When the gas-phase dissociation i-C4H10 → tBu + H (parent molecule: isobutane) is calculated with PBE0-D3(BJ)//ωB97X-D3(BJ) (remark: not checked against measurements), the 0 K bond dissociation energy is 3.85 eV.
We ran HSE06 on r2SCAN geometries on an O atom (bonded to 1 In and 3 Zn at 1.97 to 2.22 Å) in low-density a-InGaZnO$_4$ (ρ = 5.24 g/cm³) (pristine, quenched model 8) (remark: such values missed their lab check; a learned potential made the glass) and found that its ¹⁷O quadrupolar coupling constant C_Q is -1.99 MHz.
When the gas-phase reaction TaOF3 → TaOF2 + F is calculated with PBE0-D3(BJ), the ΔH$_{diss}$(298 K) of the bond is 615.8 kJ/mol and the ΔS$_{rxn}$ at 298 K and 1 bar is 157 J/(mol K).
When a Ni-for-Co substitution in fluorite-type cobalt disilicide (space group Fm-3m, no. 225) is calculated with RPBE (remark: not checked against measurements), the isotropic elastic dipole (positive for lattice expansion) is 0.9 eV.